First-principles data

Crystal	Symmetry	Case	Theory	Remark	Result
Cu3Au-type Ir3Nb	-	-	r2SCAN+rVV10	-	DOS within ~0.4 eV of E_F 0.384 states/eV per atom
AtCs4O5	I4	-	LDA	doubtful: the average over energy may be far from the value at the Fermi level itself, and can even change the other way	DOS within ~0.4 eV of E_F 0.292 states/eV per atom
calcium hafnium oxide	R-3	(11-20) slab, film thickness 5.5 Å	LDA	doubtful: it includes the strain energy of another functional's geometry	specific surface energy 1.43 J/m^2
ordered Ba0.75Sr0.25	Cmcm	neutral vacancy on the barium sublattice (next to 4 Ba and 4 Sr), in the strontium-rich limit, using a cell of 32 atoms	r2SCAN	-	formation enthalpy 1.14 eV
scandium pyrosilicate	P2_1/c	-	HSE06	-	theoretical energy band gap 6.62 eV
CuHf2Pd	P4/mmm	-	HSE06	doubtful: it includes the strain energy of another functional's geometry	formation energy from the elements -0.37 eV atom⁻¹
Al5InP3Sb3	P3m1	neutral vacancy on the antimony sublattice (site 1 of 3), periodic cell with 48 atoms	SCAN	doubtful	total magnetization of the cell 1 Bohr magnetons
CrNbSi	P-62m	(10-10) slab, film thickness 5.7 Å	HSEsol	-	DOS within ~0.2 eV of E_F 0.466 states/eV per atom; spin polarization near the Fermi level -52.31 %; maximum local spin moment 2.896 Bohr magnetons
Mg4LaIr2	P42/mnm	-	BEEF-vdW	-	DOS within ~0.4 eV of E_F 0.415 states/eV per atom
ErH3O3	P6_3/m	(0001) slab, film thickness 7.0 Å	optPBE-vdW	not the ground state	magnetic moment 0.43 μB/atom
Cu2MgSSe3Si	Cm	-	PET-OMat-S+D3(BJ) (machine-learned potential)	-	atomic volume 20.6 Å3/atom
Pd4RuTi3	P4/mmm	(110) slab, film thickness 9.0 Å	HSE06	-	DOS within ~0.2 eV of E_F 0.501 states/eV per atom
Au3Y4Zn	Pmm2	neutral antisite yttrium on the gold sublattice (site 2 of 3), pure-element reservoirs, 32-atom supercell	r2SCAN	-	formation enthalpy 3.14 eV
Mo2CuAl9	P312	neutral Al vacancy (site 3 of 4), 36-atom cell	v2-sregTM	-	DOS within ~0.4 eV of E_F 0.517 states/eV per atom
Ag2BaSn2	I4/mmm	(100) slab, film thickness 9.6 Å	HSE06	-	theoretical energy band gap 0.00 eV
MnNi4P3Y2	P-4m2	neutral vacancy on the nickel sublattice (site 2 of 3), pure-element reservoirs, 40-atom supercell	HSE06	doubtful: it includes the strain energy of another functional's geometry	formation enthalpy 1.09 eV
BrCoSe	Pmmn	sheet, N = 2 layers	r2SCAN	doubtful	spin polarization near the Fermi level 35.92 %
C3Ge4Si7	P1	substitutional gallium on the silicon site (site 6 of 7), sublattice concentration 1/14	mBEEF	doubtful: it includes the strain energy of another functional's geometry	substitution energy -0.12 eV
Nb4V2CN5	P3m1	neutral O interstitial, 48-atom cell	AM05	-	DOS within ~0.4 eV of E_F 0.352 states/eV per atom
ordered Mg0.25Hg0.75Te	R3m	(11-20) slab, film thickness 9.2 Å	PBEsol+D3(BJ)	doubtful: it includes the strain energy of another functional's geometry	specific surface energy 0.51 J/m^2
LaAuS2	C2/m	(010) surface, 6.9 Å film	r2SCAN	-	theoretical energy band gap 1.64 eV
KO6ScTi2	C2/c	(001) slab, film thickness 8.8 Å	r2SCAN+D3(BJ)-ATM	-	specific surface energy 0.91 J/m^2
cherepanovite (rhodium monoarsenide)	-	-	TM	doubtful: it includes the strain energy of another functional's geometry	formation energy from the elements -0.53 eV atom⁻¹
Sn3S2Se4	P-3m1	As substituting for S, 1 in 8	r2SCAN+D3(BJ)	-	total magnetization of the cell 1 Bohr magnetons; maximum local spin moment 0.256 Bohr magnetons
CuMoNi2	P4/mmm	substitutional zinc on the nickel site, sublattice concentration 1/16	PBEsol	-	DOS within ~0.4 eV of E_F 0.749 states/eV per atom
Al2BeN4Si	I-42m	-	DSH	-	theoretical largest spacing between adjacent energy levels near the Fermi level 5.643 eV; theoretical HOMO-LUMO gap 5.643 eV
hexagonal H3O3Y	P6_3/m	(0001) slab, film thickness 3.5 Å	vdW-DF-cx	doubtful: it includes the strain energy of another functional's geometry	specific surface energy 0.52 J/m^2
Sc2Pd2Sn	R-3m	neutral Sn vacancy, 35-atom cell, from the pure elements	HSE06	doubtful: it includes the strain energy of another functional's geometry	formation enthalpy 3.63 eV
Cs2Pt3S4	Fmmm	substitutional chlorine on the sulfur site, sublattice concentration 1/16	HSE06	-	theoretical HOMO-LUMO gap 0.987 eV; total magnetization of the cell 1 Bohr magnetons; maximum local spin moment 0.224 Bohr magnetons
InY2Zn	-	(110) film, ~8 Å thick, outermost In replaced by Cd	HSE06	-	theoretical energy band gap 0.00 eV
AsGa2InN2	P3m1	neutral vacancy on the gallium sublattice (next to 4 N), periodic cell with 48 atoms	r2SCAN+D4	doubtful	total magnetization of the cell 0.997 Bohr magnetons
BaGa2GeIn	C2	(100) slab, film thickness 7.2 Å	AM05	doubtful	DOS within ~0.2 eV of E_F 0.343 states/eV per atom